AgAlTiSe4 (I-4) was studied in SCAN, where its electron band mass equals 1.01 m0.
Within r2SCAN meta-GGA, InAl4AsSb4 (Imm2) is found to have an electron band mass of 0.19 m0.
Within mBEEF, Na2InBiI6 (R3) (+1% biaxial strain in the (0001) plane) is found to have an electron band mass of 0.94 m0.
Within r2SCAN meta-GGA, YTaN2O (C2/m) is found to have an electron band mass of 0.48 m0.
Within AM05, LiBrF6 (R-3m) (remark: doubtful) is found to have an electron band mass of 2.19 m0.
Within HLE16, Na4BaAs2 (R-3m) (+1% biaxial strain parallel to (10-10)) is found to have an electron band mass of 0.18 m0.
Na2MgSnSSe3 (Cm) was studied in DFT (PBEsol), where its electron band mass equals 0.24 m0.
Within GLLB-SC, CsZnCoH6 (P312) (pressure: 3 GPa) is found to have an electron band mass of 0.85 m0.
Within r2SCAN+rVV10, FePb2C6N6 (P-3) is found to have an electron band mass of 1.47 m0.
ZnZrO3 (I4/mcm) was studied in DFT (PBEsol), where its electron band mass equals 0.24 m0.
Within DFT (PBEsol), Mg2ZnSnO4 (C2/m) (remark: doubtful: it relaxed to a cell whose proportions differ from the given one's by over 8%) is found to have an electron band mass of 0.60 m0.
fcc Rn was studied in TASK, where its electron band mass equals 0.39 m0.
Within r2SCAN+D3(BJ), C16H10ZnN4O2 (P-1) (at 2 GPa) (remark: doubtful) is found to have an electron band mass of 6.40 m0.
Within DFT-LDA, GaVO4 (Pnc2) (remark: doubtful) is found to have an electron band mass of 1.98 m0.
In4SnS4 (Pa-3) was studied in DFT (PBEsol), where its electron band mass equals 0.16 m0.
C8H8BrNSe2 (P21) (at 2 GPa) was studied in HSE06+D3(BJ), where its electron band mass equals 1.91 m0.
Within r2SCAN meta-GGA, C6H8As2 (P21/c) (pressure: 2 GPa) is found to have an electron band mass of 0.38 m0.
Within DFT (PBEsol), Rb4CuAu3O8 (Cm) (at 1 GPa) is found to have an electron band mass of 2.26 m0.
Within HSE06 hybrid DFT, Li2ZnBr2I2 (P1) (+2% uniaxial strain along [010]) is found to have an electron band mass of 0.39 m0.
Within MS1, C30H18 (P21/c) (at 4 GPa) is found to have an electron band mass of 1.56 m0.
Ca3Sn2GeF18 (R32) was studied in r2SCAN meta-GGA, where its electron band mass equals 0.75 m0.
C4H5N3Se5 (P-1) was studied in r2SCAN+D3(BJ) (remark: doubtful), where its electron band mass equals 1.75 m0.
Within OFR2, InGaAl8As4P6 (Pm) (remark: doubtful) is found to have an electron band mass of 0.35 m0.
Within DFT (PBEsol), Mg2Zn2SiGeO8 (Cm) (pressure: 16 GPa) is found to have an electron band mass of 0.33 m0.
Within GLLB-SC, orthorhombic CdP2 (pressure: 2 GPa) is found to have an electron band mass of 0.53 m0.
Within WC, Zr3TiS8 (P-43m) is found to have an electron band mass of 0.63 m0.
AlGaSb2O8 (Cm) was studied in DFT (PBEsol), where its electron band mass equals 0.29 m0.
Within sX-LDA, C10H8Br2Cl2N2Pd (P-1) (remark: doubtful) is found to have an electron band mass of 5.37 m0.
Ba2SiO4 (P21/m) (-2.4% biaxial strain in the (100) plane) was studied in DFT-LDA, where its electron band mass equals 0.45 m0.
ZrMnO4 (P21/c) (at 1.5 GPa) was studied in r2SCAN meta-GGA (remark: doubtful), where its electron band mass equals 0.67 m0.
Within MS2, Li2SiTeO6 (R3) is found to have an electron band mass of 0.62 m0.
Pb5CdSe3Te3 (P3m1) (-4.5% biaxial strain in the (11-20) plane) was studied in GLLB-SC, where its electron band mass equals 0.19 m0.